First-principles data

With r2SCAN, we obtain for Zn4Se3S (R3m) a lattice thermal conductivity in its best direction at 300 K by the Boltzmann equation in r2SCAN of 16.01 W/(m K).

With r2SCAN+rVV10, we obtain for Ga2GeSe (I-42d) a lattice thermal conductivity in its best direction at 300 K by the Boltzmann equation in r2SCAN of 10.82 W/(m K).

With r2SCAN, we obtain for K2Pb2O3 (I213) a lattice thermal conductivity in its best direction at 300 K by the Boltzmann equation in r2SCAN of 1.12 W/(m K).

With r2SCAN+rVV10, we obtain for Cd2ZnTe2Se (P3m1) (temperature: 300) a lattice thermal conductivity in its best direction at 300 K by the Boltzmann equation in r2SCAN of 4.19 W/(m K), a mean lattice thermal conductivity with one isotope of each element at 300 K by the Boltzmann equation in r2SCAN of 3.96 W/(m K), a share of the heat-carrying phonons' scattering that is by four-phonon collisions at 300 K by the Boltzmann equation in r2SCAN of 24.6 %, a free path beyond which half of the heat is carried at 300 K by the Boltzmann equation in r2SCAN of 82.0 nm, a lattice thermal conductivity along a at 300 K by the Boltzmann equation in r2SCAN of 4.19 W/(m K) and a lattice thermal conductivity along b at 300 K by the Boltzmann equation in r2SCAN of 4.19 W/(m K).

Calculations on CuInSnS4 (Imma) with r2SCAN yield a lattice thermal conductivity in its best direction at 300 K by the Boltzmann equation in r2SCAN of 4.39 W/(m K).

Calculations on ScInO3 (P6_3cm) with r2SCAN yield a lattice thermal conductivity in its best direction at 300 K by the Boltzmann equation in r2SCAN of 3.53 W/(m K).

Calculations on HgZnTeSe (R3m) with r2SCAN+rVV10 yield a lattice thermal conductivity in its best direction at 300 K by the Boltzmann equation in r2SCAN of 1.66 W/(m K).

With r2SCAN, we obtain for CsAcNb2O7 (P4/mmm) a lattice thermal conductivity in its best direction at 300 K by the Boltzmann equation in r2SCAN of 3.95 W/(m K).

With r2SCAN, we obtain for ScRhTe (F-43m) a lattice thermal conductivity in its best direction at 300 K by the Boltzmann equation in r2SCAN of 13.13 W/(m K).

Calculations on Zn2GeSe4 (I-42m) with r2SCAN yield a lattice thermal conductivity in its best direction at 300 K by the Boltzmann equation in r2SCAN of 9.23 W/(m K).

Calculations on CuZn2AlTe4 (I-42m) with r2SCAN+rVV10 yield a lattice thermal conductivity in its best direction at 300 K by the Boltzmann equation in r2SCAN of 12.64 W/(m K) and a rise in the lattice thermal conductivity in r2SCAN with dispersion forces at 300 K with one isotope of each element of 2.74 %.

Calculations on GeSiO4 (I-4) with r2SCAN yield a lattice thermal conductivity in its best direction at 300 K by the Boltzmann equation in r2SCAN of 13.50 W/(m K).